DFT results

scalar-relativistic MP2 gives a neutral C atom interacting with a neutral Cs atom in vacuum (head-on approach along the lowest potential curve found, at the stated c.m. energy) (remark: not checked against measurements) a classical turning point at 1 eV of 1.843 Å, a classical turning point at 3 eV of 1.669 Å, a classical turning point at 10 eV of 1.425 Å, a classical turning point at 30 eV of 1.189 Å, a classical turning point at 100 eV of 0.917 Å and a classical turning point at 300 eV of 0.663 Å.
PBEsol ΔSCF on r²SCAN+rVV10 geometries predicts that an O atom (in a molecule with no bond to the surface; bonded to C; one of 6 alike) of intact adsorbed W(CO)6 on amorphous SiO₂ with 4.1 OH groups/nm² (adsorption density 0.69 nm⁻²) (remark: its lab check passed, but had no case like this; one small patch, and a learned potential made the glass; the surface is metastable, as it has a lower form) has an O 1s core-level binding energy (CLBE, from the surface's pre-adsorption vacuum level, aligned to one measured peak) of 539.10 eV and an E_B(O 1s) − E_B(substrate O 1s) of 0.93 eV.
HSE06-D3(BJ)//r²SCAN+rVV10 with a CCSD(T) cluster correction predicts that the reaction Ga(CH3)3(g) → Ga(CH3)2* + CH3* (dissociative adsorption) at two bonded surface atoms (bare Si and bare Si) on otherwise H-covered Si(110) (1.25 nm² cell) (remark: r2SCAN+rVV10 missed its lab check on barriers; the saddle may be that of another motion) has an E_a (relative to the adsorbed state) of 0.03 eV, a relative energy of the transition state (zero = separated reactants) of -0.67 eV, a reverse activation energy from an intermediate of 2.25 eV and an overall reaction barrier, maximum energy rise from any state to a subsequent state of 0.03 eV.
rev-vdW-DF2 predicts that BH₂Cl* → BHCl* + H* on Co(0001) (remark: this method missed its lab check) has a forward barrier E_a,fwd, referenced to the adsorbed reactant of 0.28 eV and an apparent activation barrier, referenced to the gas-phase reactant of -1.74 eV.
PBE0-D3(BJ) predicts that the gas-phase reaction Zr(NMe2)(OMe)3 → Zr(OMe)3 + NMe2 (remark: not checked against measurements) has a DH_298 (bond dissociation enthalpy) of 338.9 kJ mol⁻¹ and a ΔS_rxn at 298 K and 1 bar of 186 J/(mol K).
ωB97X-D3(BJ) predicts that an intermediate of the gas-phase insertion AlH(CH3)2 + SiF2 → Al(SiHF2)(CH3)2 (singlet, with both the old and the new bonds, off the path) has an Al-H internuclear distance for the bond broken in going from reactants to products of 1.76 Å, a MBO of the Al–H bond that breaks in the reaction of 0.42, a r_Al–Si (bond formed during the reaction) of 2.75 Å, an Al-Si Mayer bond order (bond formed by the reaction) of 0.23, a r_Si–H (bond formed during the reaction) of 1.74 Å and a Si-H Mayer bond order (bond formed by the reaction) of 0.51.
rev-vdW-DF2 gives W in place of one Al atom in the top plane of the Al/Ru-terminated RuAl(110) surface a h_W above the clean-surface top atomic plane of -0.07 Å, an off-site relaxation distance of tungsten of 0.07 Å, a shortest d(W–Ru) of 2.52 Å, a shortest d(W–Al) of 2.97 Å, a QTAIM charge of W of 0.60 e and a max. host atom displacement of 0.10 Å.
LDA predicts that o-Hf₀.₅Zr₀.₅O₂ (Pca2₁, polar) with 1.56% of O sites vacant and uncompensated (film orientation (001), biaxial strain -2%, one Hf₁₆Zr₁₆O₆₃ SQS, switching path: uniform, via Pbcm, oxygen through the cation planes) (remark: the same calculation in r2SCAN+rVV10 missed its lab check; real films switch at far lower fields) has an E_c,int from the path's maximum slope, forward direction of 19.6 MV/cm and an intrinsic coercive field for backward switching, from the steepest slope of the energy path of 19.9 MV/cm.
ωB97M-V//ωB97X-D3(BJ) gives the gas-phase dissociation SeMe(SMe)⁺ → SeMe + SMe⁺ (remark: not checked against measurements) a fragmentation energy at 0 K of 3.66 eV.
HSE06 on r²SCAN geometries gives an In atom (bonded to 6 O at 2.10 to 2.22 Å) in a-InZnO (In:Zn = 2:1) (melt-quench model no. 1, without defects) (remark: such values missed their lab check, which had only other elements; a learned potential made the glass) a ¹¹⁵In nuclear quadrupole coupling constant (C_Q) of -113 MHz.
LAK + defect scattering theory predicts that a nitrogen interstitial (Nᵢ) in NiSi₂ [Fm-3m, no. 225] (remark: not checked against measurements; the real crystal may never be dilute in its defects) has a Δρ_0/c in the dilute limit of 21.5 μΩ cm per at.%.
r²SCAN-D4//PBE0-D3(BJ) gives the gas-phase reaction TeH(OEt) → Te + EtOH (remark: not checked against measurements; spin-orbit coupling is treated only roughly) a reaction enthalpy at 298 K of 49.4 kJ mol⁻¹.
PBEsol on rescaled r²SCAN geometries gives a freestanding 1.18 nm thick membrane with (111) surface orientation, made of ScAl₃ [Pm-3m, no. 221] (5-atomic-layer slab, ordered O adsorption on the top side at a coverage of 3.5 × 10¹⁴ atoms/cm², conduction along [1-21] at 300 K) (remark: not checked against measurements) a ballistic conductance per unit width at E − E_F = -0.2 eV of 5.91 G₀/nm, a ballistic conductance per unit width at E − E_F = -0.1 eV of 5.48 G₀/nm, a ballistic conductance per unit width at E − E_F = +0.1 eV of 5.37 G₀/nm and a ballistic conductance per unit width at E − E_F = +0.2 eV of 5.33 G₀/nm.
rev-vdW-DF2 gives substitutional defect Fe_Mo in an unsupported 2H-MoSe₂ sheet one monolayer thick (remark: its spin or shape changed in this method; such values missed their lab check) an E(2+/1+) - E_VBM of -0.48 eV, an E_CBM - E(2+/1+) of 1.97 eV, a (+2/+1) transition level referenced to vacuum of -6.01 eV, an E(1+/0) - E_VBM of 0.34 eV, an E_CBM - E(1+/0) of 1.16 eV and a (+1/0) transition level referenced to vacuum of -5.20 eV.
rev-vdW-DF2 gives Rh(111) with adsorbed SiO (remark: this method missed its lab check on binding energies) a harmonic-oscillator adsorption free energy at 10 Pa, 200 °C of -1.72 eV, a harmonic-oscillator adsorption free energy at 10 Pa, 300 °C of -1.49 eV and a harmonic-oscillator adsorption free energy at 10 Pa, 400 °C of -1.26 eV.
harmonic transition-state theory on RPBE//rev-vdW-DF2 gives SiF₃I(ads) → SiF₂I(ads) + F(ads) on hexagonal MoSi₂(10-11) (Si termination) (remark: a lower path, on which other bonds change too, may exist; further bonds break past the saddle) a common logarithm of the rate constant of the back reaction in s⁻¹ per site, at 300 °C and unit coverages of -1.7 and a log10 of the reaction probability per incident gas molecule at 300 °C of -18.3.
rev-vdW-DF2 on r²SCAN+rVV10 geometries gives the reaction B-O + HCl → B-Cl + H-O of one molecule with one B-O bond in BPSG (Si₂₈B₆P₄O₇₅ model, Si:B:P = 14:3:2) (at one 1.35 Å bond selected for low product energy, attacked B coordinated by 3 O, leaving O by 1 B and 1 Si, B–O–Si angle 134°) (remark: the same calculation in r2SCAN+rVV10 missed its lab check on reaction energies; the glass is a bond-switching model; the attacked bond doesn't fully break) an energy change on reaction, starting from the free gas and the gas-free glass (negative when favoured) of -0.42 eV.
HSE06 predicts that As on N's site next to a vacancy of N in wurtzite GaN [P63mc] (in its lowest form at each charge) (remark: its two charges lie on unlike sites or axes; not checked against measurements) has a CTL (+1/0) referenced to the valence band edge, cell volume changed hydrostatically by -1.5% of 2.693 eV, a CTL (+1/0) referenced to the valence band edge, cell volume changed hydrostatically by +1.5% of 2.745 eV, a thermodynamic transition level ε(+1/0) relative to the valence band maximum under -2% biaxial strain in the (001) plane of 2.612 eV, a thermodynamic transition level ε(+1/0) relative to the valence band maximum under +2% biaxial strain in the (001) plane of 2.642 eV, a Fermi level above E_V at which the stable charge state changes between +1 and 0, for the lowest-energy defect orientation at -1% strain under uniaxial stress along [100] of 2.649 eV and a Fermi level above E_V at which the stable charge state changes between +1 and 0, for the lowest-energy defect orientation at +1% strain under uniaxial stress along [100] of 2.705 eV.
r²SCAN predicts that an O atom (neighbours Ga at 1.86 Å (which has 4 O), Zn at 1.95 Å (4 O), Zn at 2.06 Å (4 O), Zn at 2.25 Å (5 O); 2.39 Å from the defect) at interstitial H (charge 0; as H on metal; nearest metals Zn at 1.8 Å, Ga at 2.8 Å, Zn at 2.9 Å, Zn at 3.0 Å and Zn at 3.2 Å) in amorphous indium gallium zinc oxide with an atomic ratio of In:Ga:Zn = 1:3:6 (remark: a learned potential made the glass; the structure isn't a minimum in HSE06; this form is never the stable one in HSE06) has a spin-up minus spin-down s-electron count in the atomic PAW sphere of 0.002 electrons and a p-orbital spin population in the atom's PAW sphere of 0.053 electrons.
r²SCAN predicts that a tungsten substitutional (W_{Mo}) in Mo [Im-3m, no. 229] has an Ω_rel (supercell size: 216 sites) of 0.3 Å³, a minimum interatomic distance between the defect atom and Mo of 2.73 Å and a net atomic charge of the W defect atom from Bader analysis of -0.18 e.
HSE06 gives wz-GaN with Ge and compensating vacancies on 18.8% and 6.25% of the cation lattice sites, respectively (0 GPa, Ga₃₆Ge₉N₄₈ quasirandom supercell, single configuration) (remark: not checked against measurements) a unit-cell dimension a of 3.176 Å and a c-axis length of 5.164 Å.
r²SCAN with semicore states gives an In atom (bonded to 6 O at 2.13 to 2.34 Å) (the lower in coupling of 2 such) in amorphous In-Ga-Zn oxide (In:Ga:Zn = 5:1:3) (defect-free, quenched sample 2) (remark: such values missed their lab check, which had only other elements; a learned potential made the glass) a ¹¹⁵In nuclear quadrupole coupling constant (C_Q) of -140 MHz.
B2GP-PLYP-D3(BJ)//ωB97X-D3(BJ) predicts that the gas-phase dissociative electron attachment e⁻ + Au(PMe3) → Au⁻ + PMe3 (remark: not checked against measurements) has a thermochemical onset at 0 K of -0.66 eV.
DD-PBE0 + transition-state theory with r²SCAN prefactors predicts that interstitial hydrogen in amorphous InGaZnO₄ quenched at 3 K/ps (independent structural model 6 with 168 atoms) (remark: a learned potential made the glass; the activation energy is too high, to judge by measurements) has a diffusion activation energy of the defect (charge state +1, 100–400 °C) of 1.59 eV and a common logarithm of the pre-exponential diffusion constant D₀ in cm² s⁻¹, charge state +1, 100 to 400 °C of -0.6.
B2GP-PLYP-D3(BJ)//ωB97X-D3(BJ) gives the gas-phase dissociative electron attachment e⁻ + Ru(CO)2(PMe3) → Ru(CO)(PMe3)⁻ + CO (remark: not checked against measurements) a thermochemical onset at 0 K of 1.20 eV.
PBEsol on HSE06 geometries predicts that a germanium–vacancy defect pair (Ge_{Si}–V_{N}) in beta-Si₃N₄ (charge 0, spin 1/2, on the N site with 3 Si at a mean 1.73 Å, about Cs symmetry, nucleus: Si with 3 N at 1.72 to 1.74 Å, with the most spin) has a Voronoi spin population of the atom of 0.281 electrons.
ωB97X-D3(BJ) gives the transition-state structure for vapor-phase formation of Hf(OSiH₂OSiH₂OH)Cl₃ and HCl from HfCl₄ and HOSiH₂OSiH₂OH (singlet path; path: direct proton transfer from the second OH; second reactant: a molecular model of a pair of neighbouring silanols; surface modeled: silica) a r_Hf–O (forming bond) of 2.32 Å, a Hf–O Mayer bond order (forming bond) of 0.35, a r_H–Cl (forming bond) of 1.40 Å, a H–Cl Mayer bond order (forming bond) of 0.71, a r_H–O (forming bond) of 3.66 Å and a H–O Mayer bond order (forming bond) of 0.00.
r²SCAN predicts that Ru [P6₃/mmc, no. 194] (biaxial tension, ε_xx = ε_yy, σ_zz = 0, z ⊥ (10-10)) (remark: past the first instability in r2SCAN) has a strain along the plane normal under 15% biaxial strain of -9.6 % and a strain along the plane normal under 16% biaxial strain of -10.9 %.
r²SCAN+rVV10 gives a 5-layer stack of MoS2 in AbA CaC AcA BaB AbA stacking (bottom-up stacking notation, uppercase anions) an interlayer gap d between layers 1 and 2 from the bottom, measured between facing atomic planes of 3.099 Å, an interlayer gap d between layers 2 and 3 from the bottom, measured between facing atomic planes of 3.110 Å, an interlayer gap d between layers 3 and 4 from the bottom, measured between facing atomic planes of 3.089 Å and an interlayer gap d between layers 4 and 5 from the bottom, measured between facing atomic planes of 3.119 Å.
r²SCAN-D4//ωB97X-D3(BJ) gives the gas-phase dissociative ionization e⁻ + GeCl3(OiPr) → GeCl2(OiPr) + Cl⁺ + 2 e⁻ (remark: not checked against measurements) a thermochemical onset at 0 K of 16.79 eV.
ωB97M-V//r²SCAN+rVV10 gives the reaction AlI2* + F* → AlFI2(g) at the added Al atom (originally bonded to 5 F) on α-AlF₃(01-12) + 1 AlF₃ (surface unit cell of 1.92 nm²) (remark: not checked against measurements; a state may be metastable) an etch product desorption energy of 2.95 eV.
r²SCAN gives a Ga atom (bonded to 4 O; 3.47 Å from the defect) at an O vacancy (charge 0; the missing O was bonded to 3 Ga; nearest metals Ga at 1.5 Å, Ga at 1.6 Å, Ga at 2.2 Å, Ga at 3.5 Å and Ga at 3.9 Å) in a-InGaO (In:Ga = 1:5) (remark: such values missed their lab check; a learned potential made the glass; the sign means little, as η is near 1) a quadrupole interaction constant C_Q of the ⁷¹Ga nucleus of -19.3 MHz and a quadrupolar asymmetry of 0.98.